compound & space group & case & method & remark & result \\
\hline
CHCCHC adsorbate on a Ni/Si-terminated NiSi(010) slab (bulk axes b < a < c) & - & - & optB88-vdW//rev-vdW-DF2 & the same calculation in rev-vdW-DF2 missed its lab check; the surface itself rearranges & formation energy w.r.t. CH$_{4}$(g) + H$_{2}$(g) 5.34 eV \\
BN & F-43m & interstitial Na, in the lowest form on its migration path & HSE06 & not checked against measurements & relaxation volume of the defect with charge +1, electron chemical potential at the VBM 13.0 Å3; trace of the relaxation volume tensor for q = +1, E$_{F}$ at the CBM 13.5 Å3 \\
initially bare Al(111), after adsorbing 10.9 I per nm² & - & removal of one surface atom as AlI2(g), 0.83 nm² cell & rev-vdW-DF2//r2SCAN+rVV10 & not checked against measurements; a rebuilt layer, which a real surface needn't reach; an upper bound & removal energy at the easiest site found, with any ligands taken from the surface 1.99 eV \\
cubic metallic rhodium (Rh) & Fm-3m & unsupported (110) film with a thickness of 0.4 nm, made, thickness of 3 atomic planes & r2SCAN & this method missed its lab check on elements' work functions; magnetic here, unlike the bulk, perhaps spuriously & work function 4.29 eV \\
the reaction Ru(acac)2(CO)2* → Ru(CH3C(O)CHC(CH2)O)(acac)(CO)2* + H* on Ru(0001) precovered with 1.9 acac per nm² & - & 1.59 nm² cell, acac: acetylacetonate & harmonic transition-state theory on RPBE//rev-vdW-DF2 & may be too fast, as any rise to the separated fragments isn't counted; the reactant is unbound in this method, so this means little & log10(k$_{f}$/s⁻¹) at 200 °C 10.6; log10(k$_{f}$/s⁻¹) at 300 °C 11.0; log10(k$_{f}$/s⁻¹) at 400 °C 11.2 \\
reaction Pt(cod)* → Pt(cyclo[CH2CH2CHCHCH2CHCHCH])* + H* on Si-terminated PtSi(011) (axes b < a < c) & - & cod: 1,5-cyclooctadiene & optB88-vdW//rev-vdW-DF2 & this method puts whole depositions too far uphill & reaction energy relative to isolated adsorbed species, without coadsorbate interactions -0.61 eV \\
SiO2 on Si0.75Ge0.25(001) strained to Si & - & Si dangling bond (backed by two Si and one Ge, a model of the Pb1 centre) with added OH near the interface, 1.0 Å into the Si0.75Ge0.25 from interface 1 & HSE06 & one site in one model; the site was built around H, so may be tight; a lower structure may be missing; not checked against measurements & dissociation energy into the defect plus a free OH radical (positive if bound), charge 0 conserved 4.20 eV; binding energy (positive if bound) relative to a free OH radical (Fermi level at the VBM of Si0.75Ge0.25) 4.20 eV; binding energy (positive if bound) relative to a free OH radical (Fermi level at mid-gap of Si0.75Ge0.25) 4.20 eV; binding energy (positive if bound) relative to a free OH radical (Fermi level at the CBM of Si0.75Ge0.25) 4.08 eV \\
transition state of the gas-phase ligand exchange Rh(acac)3 + BH3 → RhH(acac)2 + BH2OC(CH3)(CHC(CH3)(O)) & - & singlet path, step 1 of 2; acac: acetylacetonate & ωB97X-D3(BJ) & - & Rh–O distance (bond broken in the reaction) 2.05 angstrom; Rh-O Mayer bond order (bond broken by the reaction) 0.58; B–H distance (bond broken in the reaction) 1.23 angstrom; B-H Mayer bond order (bond broken by the reaction) 0.82; Rh-H internuclear distance for the bond formed in going from reactants to products 2.26 angstrom; bond order (Mayer) of the Rh–H bond formed on going from reactants to products 0.16 \\
Σ11 (7 7 10)/(1 1 14)[1-10] asymmetric tilt grain boundary in bcc Mo & - & - & r2SCAN & - & minimum Mo-Mo distance 2.43 angstrom \\
amorphous SiO$_{2}$ with 4.1 OH/nm² & - & reaction O-H* + RuCp2 → O-Ru(C5H5)* + CpH (RuCp2 = bis(cyclopentadienyl)ruthenium) at a full inhibitor layer of bis(dimethylamino)dimethylsilane (bound by SiMe2(NMe2)2 + H* → SiC4H12N* + C2H7N; 2.1 per nm²), in-plane cell area 1.45 nm² & optB88-vdW//r2SCAN+rVV10 & not checked against measurements; an unconfirmed saddle; one patch of a glass that a learned potential made; the slab has a lower form & ΔE$_{TS}$ (vs. separated reactants) 1.33 eV; energy barrier with respect to the adsorbed state 2.32 eV; E$_{TS}$(inhibited) − E$_{TS}$(uninhibited), each at its best site 1.08 eV \\
amorphous In-Ga-O with In:Ga = 1:2 & - & O atom (neighbours Ga at 1.97 Å (which has 5 O), In at 2.15 Å (5 O), Ga at 2.15 Å (6 O), In at 2.28 Å (6 O)), no defects, quench #1 & LAK ΔSCF on r2SCAN geometries & not checked against measurements; a learned potential made the glass & E$_{B}$(O 1s) − ⟨E$_{B}$(O 1s, defect-free film)⟩ -0.06 eV \\
clean Si(001)-(2×1) surface & - & band of the torsion of BH2 bonded to Si (one mode per cell) at the reacting site after the step BH3(g) → BH2* + H* (at the two atoms of one dimer (bare Si and bare Si)), 2.4 nm² per periodic cell & r2SCAN+rVV10 & the product may have lower forms & harmonic wavenumber 479 cm⁻¹ \\
β-trisilicon tetranitride & - & native N interstitial, charge +1, C1 symmetry, local vibrational mode: the highest of 2, mainly a stretch of N-N & RPBE at r2SCAN's lattice & the structure may be metastable in r2SCAN & harmonic wavenumber 1541 cm⁻¹ \\
O$_{3}$ on the (211) surface of iridium & - & - & rev-vdW-DF2 & this method missed its lab check; a stray imaginary mode, so a lower structure may lie near; some starts fell apart, so it may be short-lived & ΔE$_{ads}$ (negative for stable adsorption) -3.58 eV; formation energy w.r.t. H$_{2}$O(g) + H$_{2}$(g) 5.01 eV \\
rutile TiO$_{2}$ & - & (110) film clamped to the lattice of WO2, space group Imma, the ideal rutile cell's axes a ≤ b, single domain at 0 K and fixed strain & r2SCAN+rVV10 with PBEsol's Born charges and ε∞ & this method missed its lab check; undoped rutile TiO2 comes out much too soft & lowest principal value of the static dielectric constant κ 31.6; intermediate principal static dielectric constant 64.0; ε$_{static}$ (largest eigenvalue) 79.6 \\
gaseous AlBr3(NCMe) & - & name: (acetonitrile)tribromoaluminium & ωB97M-V//ωB97X-D3(BJ) & not checked against measurements & vertical IP 9.71 eV; adiabatic ionization energy 9.11 eV; vertical electron affinity (VEA) 0.04 eV; EA (adiabatic) 1.32 eV; vertical detachment energy (VDE) of the anion 3.02 eV \\
S vacancy near the interface of amorphous Al$_{2}$O$_{3}$ on single-layer MoS$_{2}$ & - & 1.5 Å into the monolayer MoS2 from interface 1, total charge +1, reaction: H in the S vacancy → the vacancy + H on a nearby anion & r2SCAN+rVV10 + transition-state theory with a kT/h prefactor & one path at one site in one model; not checked against measurements & log10 of the ZPE-corrected forward rate constant in s⁻¹ at 125 °C -9.4; log10 of the ZPE-corrected forward rate constant in s⁻¹ at 400 °C 0.0; zero-point-corrected log10 of the reverse reaction rate in s⁻¹ at 125 °C -16.1; zero-point-corrected log10 of the reverse reaction rate in s⁻¹ at 400 °C -4.0 \\
Si$_{0.5}$Ge$_{0.5}$(100)-(2×1) with its dimer atoms each bearing one H & - & etch step (*Si)2(*SiH)GeH + F2(g) → (*Si)(*SiH)GeHF + *SiF (F2 breaking the Ge-Si back bond), starting geometry around one Ge atom: Ge-H bond of 1.54 Å, Ge-Si bonds of 2.40, 2.41 and 2.44 Å, in a cell of 1.22 nm² & r2SCAN+rVV10 & one random arrangement of the alloy & bond distance of the new Ge–F bond in the final state 1.75 angstrom; bond distance of the new Si–F bond in the final state 1.62 angstrom \\
amorphous 2:1:2 indium-gallium-zinc oxide & - & O atom (neighbours Zn at 1.92 Å (which has 4 O), Zn at 1.94 Å (4 O), In at 2.01 Å (4 O); 3.12 Å from the defect) at an O vacancy (charge +2; the missing O was bonded to 3 In; nearest metals In at 2.5 Å, In at 2.5 Å, In at 2.5 Å, In at 3.3 Å and Zn at 3.4 Å) & LAK ΔSCF on r2SCAN geometries & not checked against measurements; a learned potential made the glass; includes a lasting rearrangement of the glass; without the cell's charged background, about 0.2 eV higher per unit of positive charge & E$_{B}$(O 1s) − ⟨E$_{B}$(O 1s, defect-free film)⟩ 0.04 eV \\
CO on F-terminated monoclinic ZrO$_{2}$(-111), 18.0 F per nm² & - & molecular adsorbate, areal density 0.75 nm⁻² & r2SCAN+rVV10 & the surface is metastable, as it has a lower form & deformation energy of the surface 0.17 eV; distortion energy of the adsorbate, E$_{dist}$,ads 0.00 eV; adsorbate-surface interaction energy E$_{int}$ at the adsorbed geometry -0.56 eV; change in nonlocal dispersion energy on adsorption -0.15 eV; adsorption ΔZPE 0.06 eV; largest harmonic wavenumber of the adsorbed species 2250 cm⁻¹ \\
an adlayer of CH3C on Ni-terminated δ-Ni2Si(100) (axes b < a < c) & - & 1.05 nm² cell & optB88-vdW//rev-vdW-DF2 & not checked against measurements; lies above a mixture of thinner and denser layers in rev-vdW-DF2 & mean energy of formation per adsorbate from CH$_{4}$(g) and H$_{2}$(g) at 3.8 per nm² 2.41 eV; mean energy of formation per adsorbate from CH$_{4}$(g) and H$_{2}$(g) at 6.7 per nm² 2.40 eV \\
cubic cobalt monoaluminide (CoAl) & Pm-3m & unsupported (110) film with a thickness of 4.99 nm, made, 25 monolayers, 300 K, transport along [1-10] & r2SCAN on rescaled PBEsol geometries & not checked against measurements & width-normalized ballistic conductance at ΔE$_{F}$ = -0.2 eV 19.6 G₀/nm; width-normalized ballistic conductance at ΔE$_{F}$ = -0.1 eV 20.8 G₀/nm; width-normalized ballistic conductance at ΔE$_{F}$ = +0.1 eV 24.5 G₀/nm; width-normalized ballistic conductance at ΔE$_{F}$ = +0.2 eV 32.0 G₀/nm \\
orthorhombic SnCu$_{2}$Te$_{3}$ & Imm2 & r2SCAN-relaxed structure, a < c < b & LAK + Boltzmann transport with a constant mean free path & not checked against measurements; without dispersion, so weakly bound layers or chains may lie too far apart; its Fermi surface is small, so slight doping could change this greatly; it has a gap, or nearly one, in some functional, so may be no metal & Δρ$_{⊥}$/ρ$_{0}$ (orbital, averaged over three axes, Bλ = 100 T·nm) 5.0 %; Δρ$_{⊥}$/ρ$_{0}$ (orbital, averaged over three axes, Bλ = 1000 T·nm) 230 %; longitudinal orbital magnetoresistance Δρ/ρ at Bℓ = 100 T nm, averaged over three axes 0.75 %; longitudinal orbital magnetoresistance Δρ/ρ at Bℓ = 1000 T nm, averaged over three axes 8.8 % \\
the reaction Ta(NH)Cl4* → Ta(HCl)NCl3* on N-terminated ε-TaN(10-11) & - & - & optB88-vdW//rev-vdW-DF2 & the same calculation in rev-vdW-DF2 missed its lab check; a bond is so stretched that an adsorbate may be little more than its pieces; the barrier may be too low, as DFT didn't follow the whole path; the barrier may be far too high, as the path may not begin at the reactant's lowest pose & forward barrier E$_{a}$,fwd, referenced to the adsorbed reactant 2.66 eV \\
otherwise clean Si(001)-2×1, with one P atom in the nearest like top site that isn't bonded to the site & - & reaction SiH2Cl* → SiH2* + Cl* (decomposition of an adsorbed fragment; the group's Cl moves to a surface Si atom that is three or more bonds from its site, and its Si atom bonds to a surface Si atom that is two bonds from its site) at the two atoms of one dimer (Si-SiH2Cl and Si-Cl), 2.36 nm² cell & r2SCAN+rVV10 & - & d(Cl–Si) at the TS (bond formed) 2.29 angstrom; d(Si–Si) at the TS (bond formed) 3.09 angstrom; TS bond length of the Si–Cl bond that is cleaved 2.51 angstrom; lower limit of the transition-state imaginary frequency 176 cm⁻¹ \\
polar Pca2_1 HfO$_{2}$(001) slab between the N faces of two WN(0001) electrodes shorted together & - & MFM stack with abrupt interfaces, single-domain FE of 8 cation layers, NiAs-type WN strained to the FE lattice, P counted from nonpolar cubic fluorite & LDA on r2SCAN+rVV10 geometries & the same calculation in HSE06 missed its lab check; the electrode is strained by up to 6.7%; an electrode reconstructed & Φ$_{n}$ (P pointing away from the interface) 1.63 eV; electron injection barrier at the electrode to which the polarization points 3.96 eV; hole Schottky barrier height with polarization pointing away from the interface 2.79 eV; hole injection barrier at the electrode to which the polarization points 0.47 eV \\
bare TiN(100) surface & - & etch step *NH + HCl(g) → Cl (on 1 Ti) + *NH-H (HCl splitting its H-Cl bond; once the site has reacted with 1 HCl), 1.16 nm² slab cell & r2SCAN+rVV10 & - & N-H separation at the saddle point (bond formed in the reaction) 1.51 angstrom; Cl-H separation at the saddle point (bond broken in the reaction) 1.45 angstrom; lower limit of the imaginary vibrational frequency at the transition state 463 cm⁻¹ \\
InGaZnO$_{4}$ with an amorphous structure & - & Zn atom (bonded to 4 O; 2.97 Å from the defect) at interstitial H (charge -1; as H on metal; nearest metals Ga at 1.5 Å, Zn at 2.3 Å, Ga at 2.5 Å, Ga at 2.9 Å and Zn at 3.0 Å) & r2SCAN & not checked against measurements; a learned potential made the glass; the structure isn't a minimum in HSE06; usually not the lowest form at this charge; without the cell's charged background, about 0.2 eV higher per unit of positive charge; with the core hole its sign may differ & initial-state Zn 1s core-level binding energy shift relative to the Zn average in the defect-free film -0.14 eV; defect-induced initial-state shift in the Zn 1s binding energy of the same atom 0.11 eV \\
the aqueous conversion of [MoO3(C3H2O4)(H2O)]²⁻ (distorted octahedral, singlet, ligand bound by 2 carboxyl O) to [MoO3(C3H2O4)(H2O)]²⁻ (octahedral, singlet, ligand bound by 2 carboxyl O) & - & ligand, in any protonation state: malonate & r2SCAN-D4/SMD//B3LYP-D4 with no outer waters & not checked against measurements & standard Gibbs free energy change at 25 °C 3.1 kJ mol⁻¹ \\
wurtzite AlN with Ca on 25% of the cation sites and Zr on 25% of the cation sites & - & stress-free, one quasi-random Al24Ca12Zr12N48 cell, single domain & r2SCAN & the same calculation in r2SCAN+rVV10 missed its lab check & piezoelectric charge constant d33 35.5 pm/V; piezoelectric charge constant d31 -12.2 pm/V; piezoelectric charge constant d15 -3.7 pm/V; effective piezoelectric coefficient d33,f of a clamped film along c 18.27 pm/V \\
thermal ALD, film: MoSi$_{2}$, starting surface: tetragonal MoSi$_{2}$(112), Si-terminated, pulse sequence: Mo(C$_{6}$H$_{6}$)$_{2}$, SiH$_{4}$, H$_{2}$ & - & doses: 10 Pa for 2 s then 100 Pa for 10 s then 100 Pa for 10 s, with 5 s purges & a mean-field microkinetic model on r2SCAN+rVV10//rev-vdW-DF2 (worse than guessing on published processes) & this model missed its lab check; the model has no sink for the precursor's carbon, so any that stays limits growth; no sign that the precursor is stable; saturation is unsure, as dense layers rebuild the surface & upper temperature limit of the ALD window (scanned from 50 to 400 °C) 400 °C \\
the reaction CNH2* → CNH* + H* on Si-terminated tetragonal WSi2(112) & - & - & optB88-vdW//rev-vdW-DF2 & the same calculation in rev-vdW-DF2 missed its lab check; the surface itself rearranges & forward barrier E$_{a}$,fwd, referenced to the adsorbed reactant 1.04 eV \\